Calculations on trigonal Ni₂SrF₆(112̄0) surface (P3̄1m, No. 162) (thickness t = 7.8 Å) with HSE06 yield a maximum local spin moment of 1.796 Bohr magnetons. Calculations on trigonal Al₂FeLa₃O₉ (P3̄m1, No. 164) with PBEsol yield a maximum local spin moment of 3.856 Bohr magnetons. With HSE06, we obtain for the (11-20) surface of BaFeTeO6 (P312) (5.1 Å film) a maximum local spin moment of 3.023 Bohr magnetons. With r²SCAN, we obtain for orthorhombic barium vanadium sulfide(110) surface (Cmc2₁, No. 36) (thickness t = 5.7 Å) (remark: doubtful: this method may have relaxed the cell to another structure than the given one) a maximum local spin moment of 0.974 Bohr magnetons. With HSE06, we obtain for tetragonal MnSr₂O₃F(100) surface (P4/nmm, No. 129) (thickness t = 5.7 Å) (remark: not the ground state) a maximum local spin moment of 3.427 Bohr magnetons. With r2SCAN+D3(BJ), we obtain for triclinic W₂CuCaO₈ (P1̄, No. 2) a maximum local spin moment of 0.682 Bohr magnetons. With rVV10, we obtain for orthorhombic copper metasilicate (Pmma, No. 51) (remark: not the ground state) a maximum local spin moment of 0.665 Bohr magnetons. With r2SCAN+rVV10, we obtain for orthorhombic yttrium nickelate perovskite(100) surface (thickness t = 5.5 Å) a maximum local spin moment of 0.825 Bohr magnetons. With r²SCAN, we obtain for Cu2CoSiO5 (C2/m) a maximum local spin moment of 2.690 Bohr magnetons. With r2SCAN+SOC, we obtain for a nanosheet of orthorhombic VSe₅ (Cmcm, No. 63) (layer number N = 1) a maximum local spin moment of 1.284 Bohr magnetons and a maximum absolute site-resolved orbital moment m_orb of 0.006 Bohr magnetons. With HSE06, we obtain for rhombohedral CrZnLa₂O₆(112̄0) surface (R3̄, No. 148) (thickness t = 11.1 Å) a maximum local spin moment of 2.540 Bohr magnetons. Calculations on SrBiFeTiO6 (R3) with PBEsol (remark: not the ground state) yield a maximum local spin moment of 3.812 Bohr magnetons. Calculations on gadolinium aluminate perovskite(100) surface (thickness t = 8.0 Å) with r²SCAN yield a maximum local spin moment of 6.926 Bohr magnetons. With HSE06+D3(BJ), we obtain for substitutional N on the Se site (next to 1 Pt and 2 Sn) in monoclinic PtSn₂VSe₈ (P2/m, No. 10) (1/16 substitution) a maximum local spin moment of 1.845 Bohr magnetons. Calculations on substitutional N on the O site in rhombohedral WRb₃O₃F₃ (R3, No. 146) (1/9 substitution) with HSE06 (remark: doubtful: differences from other cells or methods may come from unequal k-meshes, smearings or other settings) yield a maximum local spin moment of 0.620 Bohr magnetons. Calculations on tetragonal U₂O₂Te (I4/mmm, No. 139) with HISS yield a maximum local spin moment of 2.066 Bohr magnetons.